Calculated properties

Sc3NiAu2 (P4/mmm) by AM05 (remark: doubtful: it includes the strain energy of another functional's geometry) -> heat of formation -0.7 eV atom⁻¹